Formula & Symmetry & Functional & Remark & Result \\
\hline
Mn₃O₂Te & Ibam & DFT-r2SCAN & - & net spin moment 0.00 μB per atom \\
BaRuF5 & P212121 & DFT-r2SCAN & the magnetic order is undecided & max. atomic moment 0.62 μB; saturation magnetization 0.12 T; energy gain of the FM state over the most stable alternative spin configuration 0.0 meV per magnetic atom \\